{"formula": "amorphous InGaZnO_x (In/Ga/Zn molar ratio 1/3/2)", "case": "O atom (neighbours Zn at 1.98 Å (which has 5 O), In at 2.05 Å (5 O), In at 2.14 Å (6 O), In at 2.21 Å (6 O)), pristine, quenched model 6", "xc": "HSE06 ΔSCF on r²SCAN geometries", "remark": "not checked against measurements; a learned potential made the glass", "O 1s XPS binding energy shift vs. the mean over O atoms in the defect-free film [eV]": -0.19}
{"formula": "hexagonal GaN", "case": "fluorine at an interstitial site next to a substitutional boron impurity at the gallium site, charge 0, spin 1/2, about Cs symmetry, nucleus: N with 3 Ga at 1.90 to 1.92 Å and 1 F at 2.00 Å, with the most spin", "xc": "PBEsol on HSE06 geometries", "¹⁴N isotropic hyperfine coupling constant [MHz]": 28.0, "¹⁴N anisotropic hyperfine constant b (A∥ = a + 2b) [MHz]": 36.9, "¹⁴N NQCC [MHz]": 3.48, "net spin within the atom's Voronoi cell [electrons]": 0.752}
{"formula": "parallel bilayer of MoSi2N4 in AbBcBbA AbBcBbA stacking", "case": "under -4% biaxial strain, stacking listed bottom to top, anions in uppercase", "xc": "rev-vdW-DF2", "remark": "not checked against measurements", "relative energy with respect to AbBcBbA BcCaCcB stacking [meV per unit cell]": 44.33, "interlayer distance between facing atomic planes [Å]": 3.379}
{"formula": "HfN", "sg": "Fm-3m", "case": "unsupported 2.93-nm-thick nanosheet with (100) faces, made, 13-layer slab", "xc": "PBEsol on rescaled r²SCAN geometries", "remark": "not checked against measurements", "E − E_bulk per atom at 0 K [eV per atom]": 0.083, "excess energy normalized by the nominal surface area at 0 K [J/m²]": 1.72}
{"formula": "O4SiZr", "sg": "I4_1/amd", "case": "vacant silicon site next to a substitutional phosphorus impurity at the silicon site, charge 0, Cs symmetry, atom: the defect's O, with 1 O and 2 Zr as neighbours", "xc": "r²SCAN", "Einstein frequency along the stiffest axis (all other atoms fixed) [cm^-1]": 880, "middle principal Einstein frequency of the atom with the rest of the lattice held fixed [cm^-1]": 379, "Einstein wavenumber along the softest principal axis (all other atoms fixed) [cm^-1]": 218}
{"formula": "MgZn3Se4", "sg": "P-43m", "case": "Cr on Zn's site, an ordered alloy", "xc": "r²SCAN with HSE06 band edges", "remark": "such peaks were too low in GaN; this method missed its lab check on levels", "peak emission energy E_em for electron capture at charge +1 (if radiative) [eV]": 1.39}
{"formula": "single Bi adatom at a close-packed step on the W(110) surface", "xc": "transition-state theory on r²SCAN+rVV10", "remark": "this method missed its lab check on barriers; the slab's magnetism may be an artefact", "rate constant k(25 °C) per path for terrace hops [s⁻¹]": 80, "rate constant k(100 °C) per path for terrace hops [s⁻¹]": 9300, "rate constant k(250 °C) per path for terrace hops [s⁻¹]": 2.1e+06, "rate constant k(400 °C) per path for terrace hops [s⁻¹]": 4.2e+07}
{"formula": "rutile TiO2 with 2 La for Ti and 1 O vacancy in 8 formula units", "case": "lowest arrangement found, (110) film clamped to the lattice of SnO2, space group P1, the ideal rutile cell's axes a ≤ b", "xc": "PBEsol", "remark": "not checked against measurements; the rutile cell is probably only metastable; the rutile cell is partly reconstructed; for one orientation of the dopants; the film keeps a shear from its dopants' order", "lattice parameter a [Å]": 4.896, "b lattice parameter [Å]": 5.074, "unit-cell dimension c [Å]": 3.245}
{"formula": "surface reaction SiCl3F_ads → SiCl3_ads + F_ads on Ti5Si3(0001), Si/Ti termination", "xc": "rev-vdW-DF2", "remark": "this method missed its lab check; the program warned about an electronic state; the barrier may be too low, as DFT didn't follow the whole path", "activation energy (E_a) relative to the adsorbed reactant state [eV]": 0.37, "saddle-point energy with respect to the gaseous reactant [eV]": -2.01}
{"formula": "gaseous MoCl2", "case": "name: molybdenum dichloride", "xc": "binary-encounter-Bethe (BEB) theory on G0W0 levels//ωB97X-D3(BJ)", "remark": "not checked against measurements", "total EI cross section (70 eV) [Å²]": 12.7, "total EI cross section (100 eV) [Å²]": 12.2, "total EI cross section (200 eV) [Å²]": 9.41, "total EI cross section (500 eV) [Å²]": 5.42, "total EI cross section (1000 eV) [Å²]": 3.26}
{"formula": "thermal ALD Mo2N from MoI4 + NH3 + H2 (in that order) on Mo/N-terminated β-Mo2N(001)", "case": "doses: 10 Pa for 2 s then 100 Pa for 10 s then 100 Pa for 10 s, with 5 s purges", "xc": "a mean-field microkinetic model on r²SCAN+rVV10//rev-vdW-DF2 (worse than guessing on published processes)", "remark": "this model missed its lab check; the model lacks some of a nitride's states, so a lack of growth may be false; growth from the precursor alone may be false; saturation is unsure, as dense layers rebuild the surface; no growth of Mo2N; that may be false, as this functional puts deposition too far uphill", "net growth per cycle (GPC) of Mo at 100 °C [atoms/nm²]": 0.00, "net growth per cycle (GPC) of N at 100 °C [atoms/nm²]": 0.00, "net growth per cycle (GPC) of Mo at 200 °C [atoms/nm²]": 0.00, "net growth per cycle (GPC) of N at 200 °C [atoms/nm²]": 0.00}
{"formula": "2H-AlN", "case": "substitutional magnesium impurity at the aluminum site next to a substitutional calcium impurity at the aluminum site, charge 0, spin 1, about Cs symmetry, nucleus: N with 4 Al at 1.86 to 1.90 Å, 2.79 Å from the atom with the most spin, mean of 2 alike", "xc": "DD-PBE0 on HSE06 geometries", "remark": "the ground state is unsure", "¹⁴N isotropic hyperfine coupling constant [MHz]": 1.73, "¹⁴N anisotropic hyperfine constant b (A∥ = a + 2b) [MHz]": 1.74, "net spin within the atom's Voronoi cell [electrons]": 0.060}
{"formula": "amorphous In-Ga mixed oxide with a molar In-to-Ga ratio of 3:1", "case": "Ga atom (bonded to 4 O; 3.53 Å from the defect) at interstitial H (charge +1; as a hydroxyl; nearest metals Ga at 2.2 Å, In at 2.6 Å, In at 2.6 Å, In at 2.7 Å and In at 2.7 Å)", "xc": "HSE06 on r²SCAN geometries", "remark": "such values missed their lab check; a learned potential made the glass; the sign means little, as η is near 1", "C_Q(⁷¹Ga) [MHz]": -9.1}
{"formula": "unsupported (001) nanosheet comprising 6 cationic layers of t-Hf0.5Zr0.5O2 (P42/nmc)", "case": "orientation given in the axes of a 3.6 × 3.6 × 5.2 Å cell, Hf planes alternating with Zr planes, 4 H2O per surface, in-plane cell area 26 Å²", "xc": "HSE06 on r²SCAN+rVV10 geometries", "remark": "not checked against measurements; the bare film is only metastable; it may have no barrier to the lower form; some molecules are loosely bound and turn easily; sensitive to the arrangement of H; only metastable", "IP − IP_bare (each from the bulk valence band edge and averaged over both faces) [eV]": -0.66}
{"formula": "alpha-Al2O3", "sg": "R-3c", "case": "Cl on O's site next to N on O's site, in its lowest form at each charge", "xc": "DD-r²SCAN", "remark": "its two charges lie on unlike sites or axes; not checked against measurements", "trap level E_t − E_v (+1/0) [eV]": 3.85, "rate of change with pressure of E_T − E_V for the (+1/0) level [meV/GPa]": 1, "∂(E_CBM − ε(+1/0))/∂P [meV/GPa]": 49}
{"formula": "amorphous In-Ga mixed oxide with a molar In-to-Ga ratio of 1:2", "case": "Ga atom (bonded to 5 O at 1.90 to 1.97 Å), pristine, quenched model 8", "xc": "HSE06 on r²SCAN geometries", "remark": "such values missed their lab check; a learned potential made the glass", "C_Q(⁷¹Ga) [MHz]": 15.1}